Computed values

According to HSE06, magnesium manganese(III) oxide (space group Cc, No. 9) has a calculated least direct gap of 2.22 eV.
According to HSE06, VMg2AcN4 (space group Pmn2_1, No. 31) has a calculated least direct gap of 3.58 eV, a calculated band gap with spin-orbit coupling of 3.34 eV and a calculated least direct gap with spin-orbit coupling of 3.52 eV.
According to HSE06, SbBrO2F6 (space group P2/c, No. 13) has a calculated least direct gap of 3.78 eV, a calculated band gap with spin-orbit coupling of 3.75 eV and a calculated least direct gap with spin-orbit coupling of 3.78 eV.
At the HSE06 level, In2F3 (space group C2/m, No. 12) shows a calculated least direct gap of 2.67 eV and a calculated band gap with spin-orbit coupling of 1.71 eV.
According to HSE06, C10H4N2S2 (space group P-1, No. 2) has a calculated least direct gap of 2.77 eV and a calculated band gap with spin-orbit coupling of 2.37 eV.
At the HSE06 level, AlBiCa2O6 (space group P2_1/c, No. 14) shows a calculated least direct gap of 3.35 eV, a calculated band gap with spin-orbit coupling of 3.25 eV and a calculated least direct gap with spin-orbit coupling of 3.38 eV.
At the HSE06 level, C5H3N3O5 (space group Pna2_1, No. 33) shows a calculated least direct gap of 3.52 eV and a calculated band gap with spin-orbit coupling of 3.24 eV.
At the HSE06 level, KHoC2O6 (space group C2/c, No. 15) (remark: 4f levels left out) shows a calculated least direct gap of 6.28 eV.